Computed values

With r²SCAN, we obtain for AlN in #216 (at a pressure of 3 GPa) (remark: doubtful) a hole eff. mass (directional harmonic avg.) of 0.693 m₀.